First-principles data

Crystal & Space group & Functional & Result \\
\hline
Am6ScO12 & R-3 & r²SCAN & site moments (Am) 5.02 μB \\
MnK6F8 & Fm-3m & r²SCAN+U & site moments (Mn) 4.29 μB \\
Ni3Co2Ti4 & C2/m & r²SCAN & site moments (Co) -1.35 μB \\
C9H12CuN2O7 & P-1 & r²SCAN+rVV10 & site moments (Cu) 0.69 μB \\